Simulation summary

| Crystal | Case | Theory | Remark | Infrared intensity (per cell, field normal to the surface) [km/mol] |
|---|---|---|---|---|
| α-cristobalite SiO2(101) with 4.9 single silanols per nm² | band of the scissor of CH2 bonded to two C (one mode per cell) at the reacting site after the step O-H* + SiMe3(NC4H8) → O-SiMe2(NC4H8)* + CH4, 1.6 nm² cell | PBEsol | not checked against measurements; the product may have lower forms | 0.1 |